DFT results

r²SCAN predicts that tetragonal PtCa2N2 [I4/mmm, #139] has a largest atom-resolved magnetic moment of 0.51 μB, a Js of 0.00 T and a lowest energy among non-FM spin configurations, referenced to FM of -120 meV per magnetic atom.
r2SCAN+rVV10 predicts that orthorhombic Bi2Sc5 [Cmcm, #63] (remark: the magnetic order is undecided) has a largest atom-resolved magnetic moment of 0.34 μB, a Js of 0.04 T, a modulus of the electron spin polarization P(EF) of 13 % and a lowest energy among non-FM spin configurations, referenced to FM of -1 meV per magnetic atom.